First-principles data

Calculations on one impact of a neutral 35 eV Ar atom on O/Mo(110) (2×1), θ = 0.5 ML, threefold-hollow adsorption (θ_i = 0°, aim point 0.1 Å off the centre of the largest gap between the top atoms, impact parameters 1.57 Å to Mo (0.1 Å below the top) and 1.60 Å to Mo (0.1 Å below the top), T = 0 K, depth zero at the host's topmost atom and positive inward) with r2SCAN molecular dynamics (remark: one trajectory, not a mean) yield a r(projectile–nearest atom) at t = 36.5 fs of 1.79 Å, a r(projectile–nearest atom) at t = 51.4 fs of 1.77 Å, a r(projectile–nearest atom) at t = 74.4 fs of 2.45 Å, a r(projectile–nearest atom) at t = 104.3 fs of 2.75 Å, a r(projectile–nearest atom) at t = 132.5 fs of 3.03 Å and a r(projectile–nearest atom) at t = 159.8 fs of 3.64 Å.
With DD-PBE0 on HSE06 geometries, we obtain for a complex of calcium at the gallium position and an oxygen monovacancy (Ca_Ga–V_O) in β-gallium(III) oxide (#12) (0 charge state, total spin 1/2, 3-coordinate O site (average O–Ga distance 1.91 Å) and 6-coordinate Ga site (average Ga–O distance 2.00 Å), approximate point group C1) (remark: this charge is never the stable one) a summed spin population Σρ(Ca) of 0.10 electrons, a summed spin population Σρ(Ga) of 0.57 electrons and a summed spin population Σρ(O) of 0.33 electrons.
Calculations on F-43m ZnSe containing 6.9×10²⁰ cm⁻³ of N_Se defects (3.12% of Se sites) (neutral dopants on a regular lattice, r2SCAN cell of the dopant-free crystal, SOC off) with HSE06 on r2SCAN geometries (remark: not checked against measurements) yield an E_VBM − E_F of 0.139 eV and a Fermi level position below the conduction band minimum of 2.366 eV.
Calculations on an O atom (bonded to 2 In and 2 Zn; 2.95 Å from the defect) at interstitial H (charge -1; as H on metal; nearest metals Zn at 1.6 Å, Zn at 2.4 Å, In at 2.7 Å, In at 3.3 Å and In at 3.4 Å) in amorphous In-Zn oxide (In:Zn = 2:1) with HSE06 on r2SCAN geometries (remark: such values missed their lab check; a learned potential made the glass; usually not the lowest form at this charge) yield a NQCC C_Q for ¹⁷O of -2.22 MHz.
With r2SCAN+rVV10, we obtain for a short-circuited W(110)/Hf0.5Zr0.5O2(001)/W(110) capacitor with a polar Pca2_1 film (8 cation planes thick, ordered alloy, bcc W strained to fit the film, abrupt single-domain model, polarization counted from cubic fluorite, with Ti in place of the metal of the electrode's first plane at its top interface, at the top electrode) (remark: this method missed its lab check; a band edge is near the Fermi level in r2SCAN+rVV10, so carriers may spill into the film; electrons in the film probably pin an interface's barrier; includes any change in the interface's bonding) a ΔΦ_B for electrons (P away from electrode − P toward electrode) of 0.89 eV.
Calculations on lanthanum at the hafnium position (La_Hf) in zircon-type hafnium silicate (total magnetization (μB): 1 for q = 0, 0 for q = -1) with HISS (remark: the carrier changes its orbital on the way; such barriers missed their lab check, and real ones can be far lower) yield a Marcus hole-capture barrier, q = -1 of 0.04 eV.
Calculations on the reaction Al(CH3)2Cl* → Al(CH3)2* + Cl* on Al/Ni-terminated NiAl(110) precovered with 22.4 Ni per nm² (0.94 nm² cell) with RPBE//rev-vdW-DF2 (remark: the surface itself rearranges; the layer rearranges into a higher form than its reference, and a lower one may exist) yield a transition-state energy referenced to the vapour-phase reactant of -1.17 eV and a transition-state destabilization relative to the clean surface, both energies referenced to the gas (positive = less stable) of -1.22 eV.
With PW6B95-D3(BJ)//ωB97X-D3(BJ), we obtain for the gas-phase protolysis Ru(CH2CHCH2)2(cod) + HCl → Ru(CH2CHCH2)(cod)Cl + CH3CHCH2 (cod: 1,5-cyclooctadiene) (remark: the same calculation in ωB97M-V missed its lab check on activation energies) a relative enthalpy ΔH of the singlet TS in step 1 of 2 at 298 K (separated reactants as zero) of 52.9 kJ/mol.
Calculations on an O atom (bonded to 1 In, 1 Ga and 1 Zn; 3.71 Å from the defect) at interstitial H (charge -1; as H on metal; nearest metals In at 1.8 Å, Ga at 1.9 Å, Ga at 2.3 Å, In at 2.6 Å and Ga at 3.7 Å) in amorphous mixed oxide of indium, gallium and zinc in the atomic proportions 3:2:1 with LAK on r2SCAN geometries (remark: such values missed their lab check; a learned potential made the glass; usually not the lowest form at this charge; includes a lasting rearrangement of the glass) yield a NQCC C_Q for ¹⁷O of 2.09 MHz.
Calculations on a single sulfur atom in place of Si in the top plane of the Si/Ti-terminated C54 TiSi2 (131) surface (unit cell with a < b < c) with BEEF-vdW on rescaled rev-vdW-DF2 geometries (remark: the same calculation in rev-vdW-DF2 missed its lab check on pure metals) yield an E_sub (S from H2S(g) − H2(g), Si to Si(s)) of -1.40 eV and an energy of segregation from the corresponding site 4.6 Å deep to this site (negative if favorable) of -1.37 eV.
Calculations on potassium at the cerium position (K_Ce) in ceria (cerium dioxide) (chemical potentials referenced to the elemental phases) with HSE06 (remark: a hybrid suits this metal reservoir poorly; not checked against measurements) yield an energy of defect formation with the Fermi level at the gap centre of 10.94 eV, a favoured charge state with the Fermi energy at the middle of the band gap of -3 e, a formation energy at the VBM for charge state +1 of 10.60 eV, a formation energy at the VBM for charge state -1 of 13.39 eV and a formation energy at the VBM for charge state -3 of 16.38 eV.
With HSE06, we obtain for a complex of scandium at the hafnium position and silicon at the hafnium position (Sc_Hf–Si_Hf) in monoclinic hafnia (#14) (charge -2, spin 1/2, about C1 symmetry, nucleus: Si with 3 O at 1.66 to 1.68 Å, part of the defect and with the most spin) a Voronoi spin population of the atom of 0.613 electrons, a s-orbital spin population in the atom's PAW sphere of 0.174 electrons, a l = 1 component of the spin population in the atom's PAW sphere of 0.177 electrons and a N_d↑ − N_d↓ in the atom's PAW sphere of 0.008 electrons.